Within PBEsol on HSE06 bands+SOC, holes in the valence band of ordered Ga₀.₁₂₅Al₀.₈₇₅N (space group Cm, no. 8) is found to have a high-energy cut-off of the phonon spectrum of 112 meV.
Within HSE06, Ag2ZnF5 (space group Cc) is found to have a high-frequency dielectric constant of 6.27, a refraction index of 2.50, an optical anisotropy Δn of 1.175, a reflectivity below the band gap of 0.184 and an αe of 16.5 Å³ per formula unit.
Within r2SCAN+U, Ca₃Mo₂O₇ (space group Cc, no. 9) is found to have a directionally averaged linear thermal expansion coefficient αL at 1000 K of 9.4 ppm/K.
Ca₉In₃O₂ (space group C2/m, no. 12) was studied in r2SCAN, where its distance between the nearest calcium and oxygen atoms equals 2.31 angstrom and its distance between the nearest calcium and indium atoms equals 3.43 angstrom.
Holes in the valence band of bismuth titanate (space group Cc, no. 9) was studied in HSE06+SOC, where its thermoelectric power at 600 K and a carrier density of 1e+18 cm⁻³ equals 761 uV/K, its thermoelectric power at 600 K and a carrier density of 1e+19 cm⁻³ equals 563 uV/K, its thermoelectric power at 600 K and a carrier density of 1e+20 cm⁻³ equals 364 uV/K and its thermoelectric power at 600 K and a carrier density of 1e+21 cm⁻³ equals 166 uV/K.
CsAuC₂ (space group P4/mmm, no. 123) was studied in r2SCAN, where its phonon free energy at 50 K equals 65 meV per atom, its phonon free energy at 100 K equals 57 meV per atom, its phonon free energy at 200 K equals 31 meV per atom, its phonon free energy at 298 K equals -3 meV per atom, its phonon free energy at 600 K equals -146 meV per atom and its phonon free energy at 1000 K equals -389 meV per atom.
Ca₆S₅ (space group C2/m, no. 12) (at T = 600 K) was studied in r2SCAN+rVV10, where its lattice thermal conductivity κL in the a direction equals 5.6 W/m·K, its κL along b equals 5.3 W/m·K and its lattice thermal conductivity along [001] equals 5.7 W/m·K.
Within r2SCAN+U, AgMnF₄ (space group P2₁/c, no. 14) is found to have a constant-volume specific heat capacity at 298 K of 0.541 J g⁻¹ K⁻¹.
Al₅Ge (space group Cmmm, no. 65) was studied in r2SCAN, where its plasma frequency equals 10.9 eV, its rms Fermi velocity √⟨v_F²⟩ equals 1.41 ×10⁶ m/s, its DOS at EF summed over both spin channels equals 0.37 per eV per atom, its λep equals 0.70, its transport electron-phonon coupling constant equals 0.63 and its phonon energy ħω where cumulative λtr(ω) reaches λtr/2 equals 15 meV.
BaAg₂SiS₄ (space group I222, no. 23) was studied in r2SCAN, where its 11 component of the elastic stiffness tensor in Voigt notation equals 107 GPa, its 12 component of the elastic stiffness tensor in Voigt notation equals 45.8 GPa, its 13 component of the elastic stiffness tensor in Voigt notation equals 38.2 GPa, its 22 component of the elastic stiffness tensor in Voigt notation equals 47.7 GPa, its 23 component of the elastic stiffness tensor in Voigt notation equals 30.0 GPa and its 33 component of the elastic stiffness tensor in Voigt notation equals 59.1 GPa.
Within r2SCAN+rVV10, ZnC4N6 (space group Pnma) is found to have a pressure dependence ∂νi/∂P of the highest-frequency vibration of 8.8 cm-1/GPa, a Gruneisen parameter of the highest phonon mode of 0.06, a minimum of −∂ln ωi/∂ln V over modes with ωi ≥ 50 cm-1 of -3.7 and a volumetric elastic modulus of 15 GPa.
Li₂VO(SO₄)₂ (space group I4cm, no. 108) was studied in r2SCAN+U and HSE06 (remark: signs depend on the cell's orientation), where its e15 component of the piezoelectric stress tensor equals 0.24 C/m², its e31 component of the piezoelectric stress tensor equals -0.06 C/m² and its e33 component of the piezoelectric stress tensor equals 0.07 C/m².
beryllium sulfide (space group P6₃mc, no. 186) was studied in HSE06, where its high-frequency dielectric constant equals 4.90, its refraction index equals 2.21, its optical anisotropy Δn equals 0.006, its reflectivity below the band gap equals 0.143 and its αe equals 3.89 Å³ per formula unit.
Within PBEsol+SOC, PdPt2Zn3 (space group P4/mmm) is found to have an intrinsic resistivity at 300 K of 3.9 μΩ-cm.
Zn₃P₂S₈ (space group P-4n2, no. 118) (at T = 300 K) was studied in r2SCAN, where its phonon frequency below which 50% of the heat is carried equals 40 cm-1 and its phonon frequency below which 90% of the heat is carried equals 70 cm-1.
BaAg2GeSe2S2 (space group C2) was studied in r2SCAN+rVV10 and r2SCAN, where its 44 component of the elastic stiffness tensor in Voigt notation equals 19.2 GPa, its 55 component of the elastic stiffness tensor in Voigt notation equals 16.1 GPa, its 66 component of the elastic stiffness tensor in Voigt notation equals 13.0 GPa, its 15 component of the elastic stiffness tensor in Voigt notation equals -12.9 GPa, its 25 component of the elastic stiffness tensor in Voigt notation equals -4.0 GPa and its 35 component of the elastic stiffness tensor in Voigt notation equals -10.8 GPa.
Within r2SCAN, G-phase MnAl₁₂ (at T = 600 K) is found to have a phonon frequency below which 50% of the heat is carried of 108 cm-1 and a phonon frequency below which 90% of the heat is carried of 264 cm-1.
Within r2SCAN+SOC, holes in the valence band of Ba₅OSe₄ (space group I4, no. 79) is found to have a thermoelectric power at 600 K and a carrier density of 1e+18 cm⁻³ of 680 uV/K, a thermoelectric power at 600 K and a carrier density of 1e+19 cm⁻³ of 482 uV/K, a thermoelectric power at 600 K and a carrier density of 1e+20 cm⁻³ of 292 uV/K and a thermoelectric power at 600 K and a carrier density of 1e+21 cm⁻³ of 129 uV/K.
Within r2SCAN+rVV10, NaSmTe₂ (space group R-3m, no. 166) is found to have a constant-volume specific heat capacity at 298 K of 0.227 J g⁻¹ K⁻¹.
Within r2SCAN+SOC, electron transport in HfP₂O₆F₂ (space group P-3m1, no. 164) is found to have a max. power factor/τ (T = 300 K) of 8.3 ×10¹⁰ W/(m K² s), a max. power factor/τ (T = 600 K) of 17 ×10¹⁰ W/(m K² s) and a max. power factor/τ (T = 900 K) of 24 ×10¹⁰ W/(m K² s).
Within HSE06+SOC, holes in the valence band of ZrSe₅ (space group Cmcm, no. 63) is found to have a thermoelectric power at 600 K and a carrier density of 1e+18 cm⁻³ of 16 uV/K, a thermoelectric power at 600 K and a carrier density of 1e+19 cm⁻³ of 167 uV/K and a thermoelectric power at 600 K and a carrier density of 1e+20 cm⁻³ of 89 uV/K.
Ba₄Bi₂O (space group I4/mmm, no. 139) was studied in HSE06+SOC, where its 300 K thermoelectric power (TEP) without doping equals 77 uV/K, its 600 K thermoelectric power (TEP) without doping equals 36 uV/K and its 900 K thermoelectric power (TEP) without doping equals 12 uV/K.
Within r2SCAN, CaSnS₃ (space group R-3, no. 148) is found to have a first moment of the normalized calcium partial phonon density of states of 175 cm-1, a first moment of the normalized tin partial phonon density of states of 134 cm-1 and a first moment of the normalized sulfur partial phonon density of states of 228 cm-1.
AgMoTeO6 (space group P-31c) was studied in r2SCAN and HSE06, where its high-frequency dielectric constant equals 5.09, its ionic contribution to the dielectric constant equals 8.21, its refraction index equals 2.26, its optical anisotropy Δn equals 0.492, its reflectivity below the band gap equals 0.149 and its αe equals 16.7 Å³ per formula unit.
Within r2SCAN+SOC, holes in ZnNi(CN)4 (space group P42/mcm) (remark: The holes are so heavy that they may hop rather than move in bands, which the calculation assumes) is found to have a thermoelectric power at 900 K and a carrier density of 1e+18 cm⁻³ of 809 uV/K, a thermoelectric power at 900 K and a carrier density of 1e+19 cm⁻³ of 611 uV/K, a thermoelectric power at 900 K and a carrier density of 1e+20 cm⁻³ of 412 uV/K and a thermoelectric power at 900 K and a carrier density of 1e+21 cm⁻³ of 206 uV/K.
β′-lithium nickel phosphate was studied in r2SCAN+U, where its magnetic moment per atom equals 0.00 μB/atom.
Within r2SCAN, BaCu₂GeSeS₃ (space group P1, no. 1) is found to have a high-frequency dielectric constant of 6.17, a refraction index of 2.48, an optical anisotropy Δn of 0.219, a reflectivity below the band gap of 0.181, an αe of 28.8 Å³ per formula unit and a max. polar LO freq. of 393 cm-1.
Sn₂Sb₂Te₅ (space group P-3m1, no. 164) was studied in r2SCAN+rVV10, where its square root of the per-axis mean-square displacement (MSD) of Sn at 298 K equals 0.119 angstrom, its square root of the per-axis mean-square displacement (MSD) of Sb at 298 K equals 0.127 angstrom and its square root of the per-axis mean-square displacement (MSD) of Te at 298 K equals 0.103 angstrom.
YScZn₂Sn₂ (space group P6₃/mmc, no. 194) was studied in PBEsol+SOC, where its plasma frequency equals 2.7 eV, its rms Fermi velocity √⟨v_F²⟩ equals 0.56 ×10⁶ m/s, its logarithmic moment ωln of the Eliashberg function equals 15 meV, its α²F(ω)/ω-weighted RMS phonon energy equals 18 meV, its electron-phonon coupling constant λ times mean square phonon energy equals 40 meV² and its median phonon energy weighted by α²F(ω)/ω equals 17 meV.
Within r2SCAN, ZrGa2 (space group Cmmm) is found to have a λep of 0.31, a partial λ of the lowest three phonon branches relative to λ_tot of 24 %, a critical temperature for superconductivity of 0.00 K, an anisotropic superconducting transition temperature of 0.00 K, a Sommerfeld constant γ including the electron-phonon factor (1 + λ) of 2.8 mJ/(K² mol of formula units) and a DOS at EF summed over both spin channels of 0.30 per eV per atom.
Ni₂Te₃O₈ (space group C2/c, no. 15) (at T = 600 K) was studied in r2SCAN+U, where its lattice thermal conductivity κL in the a direction equals 2.0 W/m·K, its κL along b equals 1.8 W/m·K and its lattice thermal conductivity along [001] equals 2.3 W/m·K.
Within r2SCAN+SOC, holes in the valence band of hexagonal lanthanum bromide is found to have a max. power factor/τ (T = 300 K) of 9.3 ×10¹⁰ W/(m K² s), a max. power factor/τ (T = 600 K) of 19 ×10¹⁰ W/(m K² s) and a max. power factor/τ (T = 900 K) of 23 ×10¹⁰ W/(m K² s).